single Pd adatom at a type-A step edge (square microfacet) of Ir(111); transition-state theory on r2SCAN+rVV10 (remark: this method missed its lab check on barriers); hopping rate per path along the step edge, at its foot, at 25 °C: 40 s⁻¹; hopping rate per path along the step edge, at its foot, at 100 °C: 6900 s⁻¹; hopping rate per path along the step edge, at its foot, at 250 °C: 2.4e+06 s⁻¹; hopping rate per path along the step edge, at its foot, at 400 °C: 6.2e+07 s⁻¹
Pt monomer at a close-packed step on Al(100); transition-state theory on r2SCAN+rVV10 (remark: this method missed its lab check on barriers; the prefactor is assumed, and may be tenfold off); hopping rate per path along the step edge, at its foot, at 25 °C: 0.078 s⁻¹; hopping rate per path along the step edge, at its foot, at 100 °C: 43 s⁻¹; hopping rate per path along the step edge, at its foot, at 250 °C: 56000 s⁻¹; hopping rate per path along the step edge, at its foot, at 400 °C: 3e+06 s⁻¹